With r²SCAN+rVV10, we obtain for an N atom (in C12H33HfN4; bonded to H, 2 C and Hf) of reacted Hf(NEtMe)4 (turned into C12H33HfN4 (with H from the slab, on Hf and O)) on hydroxylated m-HfO₂(-111) with 2.3 terminal OH, 2.3 bridging OH and 2.3 H₂O per nm² (at a coverage of 0.76/nm²) (remark: other products may be lower) a d_N-H of 1.02 Å, a minimum N–C bond length of 1.47 Å, a largest bond length d(N–C) of 1.49 Å, a d_N-Hf of 2.46 Å and a z − z(top heavy atom of the adsorbate-free surface) of 1.4 Å.
With r²SCAN-D4/SMD//B3LYP-D4 with 12 explicit outer waters, we obtain for the acid dissociation [Hf(C₂H₄NO₂)₂(OH)₂(H₂O)] ⇌ [Hf(C₂H₄NO₂)₂(OH)₃]⁻ + H⁺ in water (ligand, in any protonation state: glycinate) (remark: the same calculation in ωB97M-V/SMD missed its lab check; the method's mean absolute error on like measurements is 2.6 log units) a pKa (25 °C) of 4.8.
Calculations on HCHO adsorbed on the Rh(100) surface with rev-vdW-DF2 (remark: this method missed its lab check) yield an adsorption energy E_ads (negative = bound) of -1.52 eV and a formation energy (gas-phase references: CH₄, H₂O, H₂) of 0.82 eV.
With r²SCAN+rVV10, we obtain for initially clean Au(111) after adsorption of 20.6 F atoms per nm² (0.87 nm² slab cell) (remark: a rebuilt layer, which a real surface needn't reach; this method missed its lab check on level shifts) a φ of 7.55 eV and a work function change relative to the unmodified surface of 2.28 eV.
Calculations on Ti(cyclo[CCHCHCHCH])* → Ti* + cyclo[CCHCHCHCH]* on Si/Ti-terminated Ti₅Si₃(0001) with harmonic transition-state theory on optB88-vdW//rev-vdW-DF2 (remark: the same calculation in rev-vdW-DF2 missed its lab check on barriers; the program warned about an electronic state; the saddle has no imaginary mode on a rigid slab) yield a decadic logarithm of the forward rate coefficient in s⁻¹ at 200 °C of 4.7, a decadic logarithm of the forward rate coefficient in s⁻¹ at 300 °C of 6.1, a decadic logarithm of the forward rate coefficient in s⁻¹ at 400 °C of 7.1 and a log10 k_b (s⁻¹ per site, unit coverages) at 300 °C of 9.1.
With r²SCAN+rVV10, we obtain for one N2 molecule in GeSe in non-crystalline form (static geometry at the minimum-energy site of one simulation cell, centre 3.34 Å from the closest atom of the guest-free glass, closest contact N···Ge = 3.35 Å) (remark: a learned potential made the glass) a largest harmonic wavenumber of the guest species with the host immobilized of 2480 cm^-1, a 2nd highest harmonic frequency of the guest (host atoms fixed) of 110 cm^-1, a 3rd highest harmonic vibrational wavenumber of the guest in the rigid glass of 110 cm^-1, a 4th highest harmonic eigenfrequency of the guest with the glass immobilised of 80 cm^-1, a 5th highest harmonic eigenfrequency of the guest with the glass immobilised of 70 cm^-1 and a 6th highest harmonic eigenfrequency of the guest with the glass immobilised of 40 cm^-1.
With HSE06 on HSE06+D3(BJ) geometries, we obtain for a Hf atom (bonded to 4 O at 1.94 to 2.01 Å and 1 Se at 3.15 Å; 4.6 Å from the defect's centre; 1.4 Å into the amorphous HfO2 from the interface) at an O vacancy with added H (charge +3; 0.9 Å into the amorphous HfO2 from the interface) in a stack of monolayer WSe₂ capped with amorphous HfO₂ (remark: one small model of the interface; includes a wider rearrangement of the stack; an unsure alignment; atoms move off their sites; the passivant doesn't stay bonded at the defect) a ground-state IAO charge of Hf of 1.51 e.
Calculations on a surface Ir atom (bonded to O and 9 Ir, and to Cl of the adsorbate; 1.2 Å below the adsorbate-free surface's top heavy atom) beside reacted SOCl2 (split into ClOS (on Ir and O) and Cl (on Ir)) on Ir(111)-(2×2) with 0.25 ML of O in fcc sites (at a coverage of 0.98/nm²) with RPBE ΔSCF on r²SCAN+rVV10 geometries (remark: other products may be lower) yield an Ir 4f7/2 binding energy (referenced to the Fermi level, calibrated to one measured line) of 60.70 eV and a ΔBE(Ir 4f7/2) vs. the substrate peak of -0.11 eV.